DFT results

r2SCAN run on tantalum diffusion in the Rh lattice (remark: this method missed its lab check) finished: energy of the substitutional Ta above the most stable state of Ta there = 0.00 eV, energy of the pair of substitutional Ta and a vacancy on Rh sites above the most stable state of Ta there = 1.70 eV